compound; symmetry; system; theory; remark; ω_max(Γ) [cm-1]
Ag-Cu-Sn compound AgCu₂Sn; I4̄m2; -; DFT-PBEsol; without LO-TO splitting; 183
Ta3Co; P4/mmm; -; PET-OMat-S (machine-learned potential); without LO-TO splitting; 193
W-Fe compound WFe₅; P6̄2m; lattice fixed to that of WNi₅; DFT-r2SCAN; "doubtful; without LO-TO splitting"; 391
BaZnPt₂O₆ (barium zinc platinum oxide); Amm2; -; DFT-PBEsol; without LO-TO splitting; 679
RbBrF₂; R3̄m; -2.25% biaxial strain in (0001), no Poisson relaxation; SevenNet-l3i5 (machine-learned potential); "doubtful: it relaxed to a cell whose proportions differ from the given one's by over 8%; without LO-TO splitting"; 376
Rb2HfBr4I2; C2/m; +2.4% uniaxial strain along [010]; DFT-r2SCAN; without LO-TO splitting; 194
half-Heusler HfPtGe; -; -; DFT (LDA); without LO-TO splitting; 187
SrYPt2Zn2; P-3m1; -; DFT-HSE06; without LO-TO splitting; 200